Calculated properties

Compound  Space group  Case  Theory  Computed VBM–CBM gap [eV]
NbPd2  I4/mmm  (100)-oriented surface, film thickness 8.4 Å  HSE06  0.00
Fr2NaAsBr6  Fm-3m  -  HSE06  3.21
WRh3  P63/mmc  (10-11) surface, 15.9 Å film  r2SCAN  0.00
Zr2Pt3Si4  Cmce  -  HSE06  0.00
CaZnO2  Pnma  -  PBEsol  2.08
Ti2MnTe6  C2/m  nanosheet, 1-layer  HISS  0.00
In2MnZr2Se6  C2/m  (010)-oriented surface, film thickness 11.3 Å  r2SCAN  0.73
RuPtNiAl3  P4mm  (110)-oriented surface, film thickness 8.6 Å  HISS  0.00